First-principles data

## galena (PbS) (Fm-3m), (110) surface plane, 18.8 Å thick
DFT (PBEsol) results
remark: doubtful
work function: 4.07 eV
experiment: PbS (Fm-3m): work function = 4.8 eV

## ordered Ga1.5Al0.5NP (P3m1), neutral nitrogen vacancy (next to 4 Ga), supercell size: 32 atoms, reference: pure elements
DFT (PBE) results
remark: doubtful: it includes the strain energy of another functional's geometry
E_form: 1.65 eV

## Hf6C5N (C2/m), zirconium-for-hafnium substitution (next to 5 C and 1 N), 8.33% Zr doping
DFT (PBEsol) results
density of states within about 0.4 eV of the Fermi energy: 0.155 states/eV per atom

## BaPbS2O8 (Pmc21)
MACE-MPA-0 (machine-learned potential) results
formation energy from the elements: -2.02 eV/atom